DFT results

amorphous Al56Zr17La16Ti11 oxide by r2SCAN+rVV10 (remark: a learned potential made the glass; this method failed its lab check; its conductivities tend to be low) → Allen–Feldman (AF) thermal conductivity at T = 300 K 1.02 W m-1 K-1, thermal diffusivity (300 K) 0.424 mm²/s
Ge49Se14Si8Te29 glass by r2SCAN+rVV10 (remark: a learned potential made the glass; this method failed its lab check; its conductivities tend to be low) → Allen–Feldman (AF) thermal conductivity at T = 300 K 0.183 W m-1 K-1, thermal diffusivity (300 K) 0.132 mm²/s
Al0.49Si0.34La0.17OxNy glass (N/(N+O) = 0.08) by r2SCAN+rVV10 (remark: a learned potential made the glass; this method failed its lab check; its conductivities tend to be low) → Allen–Feldman (AF) thermal conductivity at T = 300 K 0.924 W m-1 K-1, thermal diffusivity (300 K) 0.435 mm²/s
amorphous Al45Si43P12 oxide by r2SCAN+rVV10 (remark: a learned potential made the glass; this method failed its lab check; its conductivities tend to be low) → Allen–Feldman (AF) thermal conductivity at T = 300 K 0.961 W m-1 K-1, thermal diffusivity (300 K) 0.501 mm²/s
amorphous Zr51Pb49 oxide by r2SCAN+rVV10 (remark: a learned potential made the glass; this method failed its lab check; its conductivities tend to be low) → Allen–Feldman (AF) thermal conductivity at T = 300 K 0.522 W m-1 K-1, thermal diffusivity (300 K) 0.263 mm²/s
Ge26Se69Te5 glass by r2SCAN+rVV10 (remark: a learned potential made the glass; this method failed its lab check; its conductivities tend to be low) → Allen–Feldman (AF) thermal conductivity at T = 300 K 0.135 W m-1 K-1, thermal diffusivity (300 K) 0.109 mm²/s
Ge20S9Se71 glass by r2SCAN+rVV10 (remark: a learned potential made the glass; this method failed its lab check; its conductivities tend to be low) → Allen–Feldman (AF) thermal conductivity at T = 300 K 0.132 W m-1 K-1, thermal diffusivity (300 K) 0.104 mm²/s
As11Se89 glass by r2SCAN+rVV10 (remark: a learned potential made the glass; this method failed its lab check; its conductivities tend to be low) → Allen–Feldman (AF) thermal conductivity at T = 300 K 0.137 W m-1 K-1, thermal diffusivity (300 K) 0.107 mm²/s
Ta0.5Si0.43Ti0.07O2.25 glass by r2SCAN+rVV10 (remark: a learned potential made the glass; this method failed its lab check; its conductivities tend to be low) → Allen–Feldman (AF) thermal conductivity at T = 300 K 0.652 W m-1 K-1, thermal diffusivity (300 K) 0.327 mm²/s
B66C8N26 glass (density 3.087 g/cm³) by r2SCAN+rVV10 (remark: a learned potential made the glass; the glass is under strong stress; this method failed its lab check; its conductivities tend to be low) → Allen–Feldman (AF) thermal conductivity at T = 300 K 2.23 W m-1 K-1, thermal diffusivity (300 K) 0.844 mm²/s
Si0.43La0.24Nb0.19Bi0.14O1.905 glass by r2SCAN+rVV10 (remark: a learned potential made the glass; this method failed its lab check; its conductivities tend to be low) → Allen–Feldman (AF) thermal conductivity at T = 300 K 0.584 W m-1 K-1, thermal diffusivity (300 K) 0.293 mm²/s
amorphous In61Zn24W15 oxide by r2SCAN+rVV10 (remark: a learned potential made the glass; this method failed its lab check; its conductivities tend to be low) → Allen–Feldman (AF) thermal conductivity at T = 300 K 0.734 W m-1 K-1, thermal diffusivity (300 K) 0.294 mm²/s
Si0.4Al0.31Hf0.29OxNy glass (N/(N+O) = 0.39) by r2SCAN+rVV10 (remark: a learned potential made the glass; this method failed its lab check; its conductivities tend to be low) → Allen–Feldman (AF) thermal conductivity at T = 300 K 0.865 W m-1 K-1, thermal diffusivity (300 K) 0.381 mm²/s
amorphous (SiO₂)₀.₆₂₁(La₂O₃)₀.₂₄₂(ZrO₂)₀.₁₃₇ by r2SCAN+rVV10 (remark: a learned potential made the glass; this method failed its lab check; its conductivities tend to be low) → Allen–Feldman (AF) thermal conductivity at T = 300 K 0.632 W m-1 K-1, thermal diffusivity (300 K) 0.312 mm²/s
amorphous Si57Al38B5 oxide by r2SCAN+rVV10 (remark: a learned potential made the glass; this method failed its lab check; its conductivities tend to be low) → Allen–Feldman (AF) thermal conductivity at T = 300 K 0.933 W m-1 K-1, thermal diffusivity (300 K) 0.515 mm²/s
ZTO glass (Zn:Sn = 52:48) by r2SCAN+rVV10 (remark: a learned potential made the glass; this method failed its lab check; its conductivities tend to be low) → Allen–Feldman (AF) thermal conductivity at T = 300 K 0.820 W m-1 K-1, thermal diffusivity (300 K) 0.314 mm²/s
Ge31Se21Te48 glass by r2SCAN+rVV10 (remark: a learned potential made the glass; this method failed its lab check; its conductivities tend to be low) → Allen–Feldman (AF) thermal conductivity at T = 300 K 0.125 W m-1 K-1, thermal diffusivity (300 K) 0.105 mm²/s
Al0.48Si0.24B0.19Zr0.09O1.665 glass by r2SCAN+rVV10 (remark: a learned potential made the glass; this method failed its lab check; its conductivities tend to be low) → Allen–Feldman (AF) thermal conductivity at T = 300 K 0.939 W m-1 K-1, thermal diffusivity (300 K) 0.449 mm²/s
SiOxNy glass (N/(N+O) = 0.78) by r2SCAN+rVV10 (remark: a learned potential made the glass; this method failed its lab check; its conductivities tend to be low) → Allen–Feldman (AF) thermal conductivity at T = 300 K 1.33 W m-1 K-1, thermal diffusivity (300 K) 0.666 mm²/s
Nb0.78La0.22O2.28 glass by r2SCAN+rVV10 (remark: a learned potential made the glass; this method failed its lab check; its conductivities tend to be low) → Allen–Feldman (AF) thermal conductivity at T = 300 K 0.733 W m-1 K-1, thermal diffusivity (300 K) 0.335 mm²/s
B0.55N0.23H0.22 glass (density 2.413 g/cm³) by r2SCAN+rVV10 (remark: a learned potential made the glass; this method failed its lab check; its conductivities tend to be low) → Allen–Feldman (AF) thermal conductivity at T = 300 K 1.61 W m-1 K-1, thermal diffusivity (300 K) 0.672 mm²/s
Hf0.63Zr0.37O2 glass by r2SCAN+rVV10 (remark: a learned potential made the glass; this method failed its lab check; its conductivities tend to be low) → Allen–Feldman (AF) thermal conductivity at T = 300 K 0.910 W m-1 K-1, thermal diffusivity (300 K) 0.358 mm²/s
Ta0.89Al0.06Zr0.05O2.415 glass by r2SCAN+rVV10 (remark: a learned potential made the glass; this method failed its lab check; its conductivities tend to be low) → Allen–Feldman (AF) thermal conductivity at T = 300 K 0.694 W m-1 K-1, thermal diffusivity (300 K) 0.307 mm²/s
As7In14Se60Si19 glass by r2SCAN+rVV10 (remark: a learned potential made the glass; this method failed its lab check; its conductivities tend to be low) → Allen–Feldman (AF) thermal conductivity at T = 300 K 0.149 W m-1 K-1, thermal diffusivity (300 K) 0.117 mm²/s